DFT (r2SCAN) run on Hf2SnSb3 in P-4m2, +2.25% biaxial strain in the (100) plane, other dimensions held (remark: without LO-TO splitting) finished: ω_max(Γ) = 184 cm-1